DFT results

We ran GGA-PBEsol on Pt$_2$SnU$_2$ (P4/mbm, tetragonal) (+1.5% [100]/[001] shear strain) and found that its total magnetic moment per atom is 0.7 Bohr magnetons per atom.
When NaBiTi$_2$O$_6$ (bismuth sodium titanate) (C2/c, monoclinic) is calculated with MACE-MPA-0 (machine-learned potential) (remark: without LO-TO splitting), the highest optical phonon frequency at Γ is 821 cm-1.
When antiperovskite InNTi$_3$ (under biaxial strain of -2.4% in the (111) plane) is calculated with GGA-PBEsol, the theoretical band gap E$_g$ is 0.0 eV.
We ran HSE on Al$_6$N$_5$Sb (R3, rhombohedral) and found that its ρ is 3.898 g/cc, its average nearest-neighbor distance ⟨d$_{NN}$⟩ is 1.964 Å, its unit cell dimension a is 5.724 Å, its length of lattice vector c is 15.93 Å and its average of the 4 shortest interatomic distances from the Sb site is 2.456 Å.